Calculated properties

amorphous In-Ga-Zn-O (In:Ga:Zn = 2:1:3), O atom (bonded to 1 Ga and 2 Zn at 1.82 to 1.92 Å), pristine, quenched model 7 by HSE06 on r²SCAN geometries (remark: such values missed their lab check; a learned potential made the glass) => quadrupole coupling C_Q of ¹⁷O -3.29 MHz
amorphous phase of As2Se3, reaction As-Se + NH3 → As-NH2 + H-Se of one molecule with one As-Se bond, single reaction site chosen for low ETS and low E_product, 2.43 Å bond, first shell of attacked As: 3 Se, of leaving Se: 2 As, θ(As–Se–As) = 91° by r²SCAN+rVV10 (remark: not checked against measurements; a learned potential made the glass) => energy of the molecule beside the bond before it reacts (relative to the free gas and the empty glass) -0.26 eV
clean C54-TiSi2(001) slab, surface Si atom (bonded to 2 Si and 4 Ti, and to C of the adsorbate; 0.2 Å above the adsorbate-free surface's top heavy atom) beside intact adsorbed CH3, adsorbed at a surface density of 0.64 × 10¹⁴ per cm² by r²SCAN ΔSCF on r²SCAN+rVV10 geometries (remark: its lab check passed, but had no case like this; the thin slab distorts; the surface is metastable, as it has a lower form) => core-level Si 2p3/2 binding energy (from the Fermi level, calibrated to one measured line) 99.40 eV, core-level Si 2p3/2 binding-energy shift (relative to the substrate's own line) 0.42 eV, initial-state part of the Si 2p3/2 shift (relative to the substrate's own line) 0.40 eV, final-state (screening) part of the Si 2p3/2 shift (relative to the substrate's own line) 0.02 eV
AlN, C_N-Hf_Al complex, charge 0, atom: Al with 3 N at 1.90 to 1.91 Å and 1 C at 1.92 Å, 1.9 Å from the defect by PBEsol ΔSCF on r²SCAN geometries (remark: such values missed their lab check, which had only other elements) => core-level Al 2p binding-energy shift (relative to the perfect crystal) -0.55 eV
amorphous In-Zn oxide (In:Zn = 1:3), O atom (bonded to 2 In and 1 Zn; 3.09 Å from the defect) at an O vacancy with one H 3.7 Å away (charge -1; as H on metal; the missing O was bonded to 4 Zn; the metals nearest to the vacant site are Zn at 1.3 Å, Zn at 1.7 Å, Zn at 1.7 Å, Zn at 2.8 Å and In at 3.3 Å) by LAK on r²SCAN geometries (remark: such values missed their lab check; a learned potential made the glass; it may ionize in a larger cell; metals trap two of the electrons, and in HSE06 such forms are almost never as stable as charge +1; includes a lasting rearrangement of the glass) => quadrupole coupling C_Q of ¹⁷O 3.56 MHz
densified amorphous SiO2, reaction Si-O + HCl → Si-Cl + H-O of one molecule with one Si-O bond, at one 1.64 Å bond picked for a low transition state, with the attacked Si bonded to 4 O, and the leaving O to 2 Si at an angle of 133° to the bond by transition-state theory on r²SCAN+rVV10 (remark: not checked against measurements; the glass is a bond-switching model; rough, as the saddle's unstable mode wasn't resolved; a higher saddle may lie on the way; no tunnelling or back reaction) => log10 of the prefactor in s⁻¹ (including the zero-point term, 900 °C) 12.1
hexagonal La2O3 (P-3m1, no. 164), F_O-Sr_La complex, charge +1, spin 1/2, on the O site with 6 La at a mean 2.73 Å, about C1 symmetry, nucleus: La with 7 O at 2.29 to 2.82 Å, 2.82 Å from the atom with the most spin by PBEsol on HSE06 geometries (remark: a lower, rearranged state exists) => net spin on the atom (in its Voronoi cell) 0.001 electrons
monoclinic HfO2 (P21/c), In on Hf's site next to Nb on Hf's site, charge +1, spin 1/2, about C1 symmetry, nucleus: Hf with 7 O at 2.04 to 2.23 Å, 2.23 Å from the atom with the most spin by PBEsol on HSE06 geometries (remark: the isotropic part lacks core polarization) => isotropic ¹⁷⁷Hf hyperfine coupling a -11.2 MHz, axial ¹⁷⁷Hf hyperfine coupling b (A∥ = a + 2b) -0.39 MHz
one Nb atom on free-standing monolayer 1T-PtSe2 with one Pt vacancy, where it lands from above, in a periodic sheet of 47 atoms by HSE06+rVV10 on r²SCAN+rVV10 geometries => highest filled level relative to the vacuum (on the atom's side) -4.79 eV, lowest empty level relative to the vacuum (on the atom's side) -4.10 eV
Dy2O3 (Ia-3), Be on Dy's site, on the 8a site with 6 O neighbours at a mean 2.28 Å, with the pure elements as reservoirs by HSE06 (remark: the guest's 4f shell is frozen; not checked against measurements) => formation energy with Fermi level in mid gap 5.16 eV, most stable charge with Fermi level in mid gap -1 e, formation energy with Fermi level at valence band top (charge -1) 7.89 eV
gas-phase ion-pair formation e⁻ + Co(CO)2(NO)(PMe3) → Co(CO)2(NO)⁻ + PMe3⁺ + e⁻ by r²SCAN-D4//ωB97X-D3(BJ) (remark: not checked against measurements) => thermochemical threshold energy at 0 K 7.67 eV
the reaction SiH4* → SiH3* + H* on Si-terminated tetragonal MoSi2(112) precovered with 6.5 I per nm², 1.24 nm² cell by harmonic transition-state theory on RPBE//rev-vdW-DF2 (remark: the surface itself rearranges; the layer rearranges into a lower form than its reference; the layer has a lower arrangement that the search missed) => log10 of the backward rate constant in s⁻¹ (300 °C, per site at unit coverages) 5.1
ZrSi2 (Cmcm, no. 63), Fe interstitial migration, with b the longest axis and c the shortest by r2SCAN (remark: not checked against measurements) => migration barrier (within the (010) plane) 3.85 eV, upper bound on the migration barrier (in all three dimensions) 5.43 eV, solution energy at the highest saddle (against bulk Fe) 3.18 eV
Ru (Fm-3m, no. 225), tensile loading in the [211] direction, uniaxial stress state by r2SCAN (remark: past the first instability in r2SCAN) => volume change (at 20% tensile strain) 10.8 %, volume change (at 21.2% tensile strain) 11.3 %, volume change (at 22.5% tensile strain) 11.4 %
amorphous InGaZnO4 with a surface OH density of 6.9 nm⁻², reaction O-InEt2* + H2O → O-InEt(OH)* + C2H6 (co-reactant's ligand exchange; following O-H* + InEt3 → O-InEt2* + C2H6; the grafted In is bonded to two O of the surface), simulation box cross-sectional area: 1.16 nm2 by RPBE//r²SCAN+rVV10 (remark: not checked against measurements; one patch of a glass that a learned potential made; other bonds change too) => reaction energy (from the separated reactants to the separated products) -0.60 eV, reaction energy (from the separated reactants to the adsorbed products, before desorption) -0.13 eV, desorption energy of the gaseous product -0.47 eV
individual Bi atom on the (0001) surface of Hf by r²SCAN+rVV10 (remark: this method missed its lab check on barriers; the slab's magnetism may be an artefact) => hopping diffusion barrier in the easiest direction 0.121 eV